Calculated properties

the a-Al₂O₃–Ta₃Ti interface was studied in r2SCAN (remark: a learned potential made the glass), where its work function of the parted electrode equals 3.65 eV and its unrelaxed work of separation equals 3.47 J/m². Ba₃Sn₂P₄ (space group P2₁/c) was studied in HSE06 with spin-orbit coupling where it matters, at 300 K, where its density-of-states mass of the electrons in HSE06 equals 0.63 mₑ. Within r2SCAN+rVV10, a film of SiGe(110) (F4̄3m) on Zr₃GeO₈(101) (I4̄2m) is found to have a work of separation of 1.51 J/m², a shortest distance across of 1.65 Å and an interface dipole of 1.65 eV. a film of Tc(101̄0) (P6₃/mmc) on Ba₄Sb₂O(001) (I4/mmm) was studied in r2SCAN+rVV10, where its shortest distance across equals 2.60 Å and its interface dipole equals 2.15 eV. Within r2SCAN+rVV10, a film of Al(111) (Fm3̄m) on InNbO₄(110) (P2/c) (remark: this method failed a lab check: work of separation) is found to have a work of separation of 1.47 J/m². the interface between Co(0001) and wolframite-type ZnWO₄(010) was studied in r2SCAN+rVV10 with HSE06 band edges, where its electron barrier equals 0.629 eV. P63/mmc Re(10-10) on C2/c LiTa3O8(010) was studied in r2SCAN+rVV10 (remark: this method failed a lab check: work of separation), where its work of separation equals 1.70 J/m². Within r2SCAN+rVV10, a film of Sb₂Te(0001) (P3̄m1) on Sr₃BiN(100) (Pm3̄m), lattice match 2 is found to have a shortest distance across of 2.05 Å and an interface dipole of 2.25 eV.